Compound  Symmetry  Method  Remark  La<sub>2</sub>S<sub>3</sub>–Al<sub>2</sub>S<sub>3</sub> mixing energy (R-3c endmembers as reference) [meV per atom]
AlLaS<sub>3</sub>  R-3c, #167  WC  doubtful: the cell and its end members may not have kept one structure  -23.43